DFT results

Formula; Symmetry; Case; Theory; Remark; Result; experiment
orthorhombic TlF; Pbcm; atomically thin sheet, 1-layer slab; LDA; -; VBM depth below vacuum 6.05 eV; -
L12-ordered CoPd3; -; -; PBE; -; "near-Fermi-level density of states (DOS, window half-width ≈ 0.2 eV) 1.624 states/eV per atom; electron spin polarization in an energy window around E_F -68.34 %; highest spin moment of any atom 2.075 μ_B"; CoPd3 (phase not stated): ordered moment 2 μB (for Co, neutron diffraction)
SnGe6Si; P3m1; neutral Sn vacancy, 32-atom cell, from the pure elements; PBE; doubtful: it includes the strain energy of another functional's geometry; formation energy 1.11 eV; -
HfZrO4; P21/m; -; PBE; -; minimum interatomic distance 2.062 angstrom; -
CoPd(1 0 0) surface; Pmmn; 5.3 Å thick layer; LDA; -; net magnetization 1.10 μB/atom; -
Li2Ge2O5; Ccc2; -; rigid-ion Morse (force field); -; atomic volume 13.2 Å3/atom; -
BiSb3Te6; -; neutral Te vacancy (site 6 of 6) in a sheet, 20-atom host supercell; PBEsol+D3(BJ); doubtful; EA 4.35 eV; -
TiC; -; slab model of the (001) surface, t ≈ 13 Å, outermost Ti atoms replaced with Nb; PBEsol; -; near-Fermi-level density of states (DOS, window half-width ≈ 0.2 eV) 0.235 states/eV per atom; -
SnGeSbGaTe5; P3m1; -; optB86b-vdW; doubtful: it includes the strain energy of another functional's geometry; E_mix (ref. Ge2SbGaTe5 and Sn2SbGaTe5, both P3m1) 2.974 meV atom⁻¹; -
Cd2I3Cl; R-3m; atomically thin sheet, 1-layer slab; r2SCAN+D3(BJ); -; average electron effective mass 0.46 m_e; -
Li2Pd2PtSN8; C2/m; -; PBE; -; atomic volume 10.9 Å3/atom; -
Li3PS4; I-42m; neutral antisite P on the S sublattice, 32-atom host supercell, chemical potentials taken from the elemental phases; PBE; doubtful: it includes the strain energy of another functional's geometry; formation energy 2.45 eV; -
Ta(0 0 1) surface; Im-3m; 16.4 Å thick layer; EAM (force field); -; surface energy per unit area 2.03 J/m2; Ta (Im-3m): mean surface energy 2.5 J/m² (solid-vapor, at the melting point)
K5Cl3Br2; R-3m; Sr dopant on a K site (site 3 of 3), dopant: Sr, 6.67%; PBEsol; doubtful: the moment doesn't fit the electron count, so bands are partly filled on this k-mesh; "theoretical maximum gap around the Fermi energy 4.124 eV; theoretical E_LUMO − E_HOMO 0.000 eV"; -
zinc-blende SnGe; -; -; PBEsol; -; atomic volume 29.9 Å3/atom; -
Mg3Zn5O8; P3m1; neutral Mg vacancy (site 2 of 3), 48-atom cell; PBEsol; doubtful: the moment doesn't fit the electron count, so bands are partly filled on this k-mesh; "total spin moment per cell 1.842 μ_B; highest spin moment of any atom 0.281 μ_B"; -